Calculated properties

Task: estimate the r2SCAN result for Ce4As3 [I-43d, cubic].
Answer: V/N 27 Å^3/atom